First-principles data

[r²SCAN] Fe₃NS₂ (C2): E_form = -0.36 eV/atom
[r²SCAN] KCN (P4/mmm): calculated direct gap Eg^dir = 2.67 eV
[r²SCAN] MoTaLaKO₆ (P1): net magnetic moment μ = 0.00 μ_B/atom
[r²SCAN+rVV10] CdI2Cl3 (P-1), (001) surface (remark: may be polar): surface energy γ = 0.19 J/m^2
[r²SCANh] CuRb₂S₂ (Immm): largest site-resolved magnetic moment = 0.40 Bohr magnetons, magnetization = 0.00 T, ferromagnetic stabilization energy relative to the lowest competing magnetic order = -25 meV per magnetic atom
[r²SCAN+U] YScVO4 (Pnma): largest site-resolved magnetic moment = 2.13 Bohr magnetons, magnetization = 0.00 T, ferromagnetic stabilization energy relative to the lowest competing magnetic order = -112 meV per magnetic atom
[r²SCAN+U+rVV10] MnCdGeO₄ (Pnma): crystallographic density Dx = 5.88 g/cm³
[r²SCAN] Sr₅As₂S₂ (P-4m2): E_form = -1.77 eV/atom